First-principles data

PbCuAsS3 (Pmn21), on the r2SCAN structure | G0W0@PBE | calculated lowest direct bandgap: 1.74 eV [experiment: band gap = 1.33 eV (295 K)]
Cu2SiSe2S (Cmc21) | GW (G0W0@r2SCAN) | calculated lowest direct bandgap: 2.05 eV | calculated E_g^SOC: 1.87 eV | calculated lowest direct bandgap including spin-orbit interaction: 2.03 eV
Cu2Al2Se3S (C2) | GW (G0W0@r2SCAN) | calculated lowest direct bandgap: 2.64 eV | calculated E_g^SOC: 2.63 eV | calculated lowest direct bandgap including spin-orbit interaction: 2.63 eV
kesterite Cu2ZnSnSe4 (I-4) | GW (G0W0@HSE06) | calculated lowest direct bandgap: 1.05 eV [experiment: band gap = 1.0 eV (kesterite, approximate value)]